DFT results

HSE06+D3 run on Pd7SrSe16O40 (P-1) finished: net magnetic moment μ = 0.00 μB per atom
r2SCAN+rVV10 run on rhombohedral AlBiO3(01-12) (R3c) finished: E_surf = 1.11 J m⁻²
r2SCAN run on Ti2Hf2N3(31-1) (C2/m) finished: work function = 2.97 eV
r2SCAN run on AlCo6Si (P4/mmm), species: Si finished: negative of the energy of reaction with solid silicon = 0.96 eV per Si atom, weight gain in the first step of silicon uptake = 9.2 %
r2SCAN run on In2MgGeN4 (I-42m), Li interstitial defect (remark: may include the filling of a band) finished: binding energy Eb of one inserted Li atom = -0.07 eV, insertion voltage V_ins (one Li atom added) = -0.07 V
r2SCAN run on Zr5NiSb9 (P4/n) finished: net magnetic moment μ = 0.00 μB per atom
PBEsol run on MoYN2 (Pnma) finished: net magnetic moment μ = 0.00 μB per atom
the study of doping limits (r2SCAN, against HSE06's band edges) run on CdSrK2Sb2 (Pmc21) finished: n-type doping limit below the conduction band minimum = -0.31 eV, p-type pinning energy relative to the VBM = -0.04 eV, minimum of the electron and hole doping limits = -0.31 eV
r2SCAN+rVV10 run on ThZrBi (I4/mmm) finished: theoretical density = 10.49 g/cm^3, E_compound − E_competing phases = 9 meV/atom, cohesive energy = 5.45 eV/atom, D(EF) = 0.71 per eV per atom
PBEsol run on FeZrP(013) (Pnma), spin-unpolarized finished: E_surf = 2.40 J m⁻²
r2SCAN run on V3CaO5 (Cmcm) finished: mean atomic volume = 10.4 Å^3/atom
r2SCAN run on CuPdCa3(101) (P21/m) finished: E_surf = 0.63 J m⁻²
Boltzmann equation in r2SCAN run on ScRhTe (F-43m), temperature: 300 finished: κl,avg (300 K, phonon BTE, r2SCAN) = 13.13 W/mK, minimum over directions of the lattice thermal conductivity κl at 300 K from r2SCAN Boltzmann transport = 13.13 W/mK, anisotropy factor κ_lat(max)/κ_lat(min) at T = 300 K from the BTE with the r2SCAN meta-GGA = 1.00, mean relative phonon linewidth at 300 K (BTE, r2SCAN) = 0.49 %, coherence fraction κC/(κP + κC) at 300 K from r2SCAN BTE calculations = 0.26 %
r2SCAN run on BiNi2Ho5 (I4/mcm) finished: average vacancy-set energy = 0.97 eV
r2SCAN+rVV10 run on thallium calcium bromide (Pnma) finished: theoretical density = 4.93 g/cm^3, E_compound − E_competing phases = 14 meV/atom, cohesive energy = 3.56 eV/atom
r2SCAN run on Li7O2Br2Cl (I4/mmm) finished: incompressibility = 39 GPa